DFT results

(BiₓCr₁₋ₓ)₂S₃ (x = 0.875) [P1], chemically disordered alloy | r2SCAN+rVV10 (remark: The cell didn't keep the structure that is given, since its atoms moved up to 1.4 Å from their sites, so its values are those of a distorted form) | mixing enthalpy 24.4 meV atom⁻¹ | alloy interaction parameter 0.557 eV per shared site | net spin moment ms 0.15 μB per atom | calculated density 6.20 g/cc | excess volume over the linear Vegard interpolation between end members 4.5 %